r2SCAN+rVV10 predicts that Tl₃NaS₂ [Pmc2₁, no. 26] has a bulk modulus of 22 GPa.
r2SCAN meta-GGA gives Ga₅V₂ [P4/mbm, no. 127] a bulk modulus of 107 GPa.
r2SCAN+U predicts that CoMg₈Cu₁₅O₃₂ [C2/m, no. 12] has a bulk modulus of 86 GPa.
r2SCAN+rVV10 gives Bi₂Y₃Te [Immm, no. 71] a bulk modulus of 63 GPa.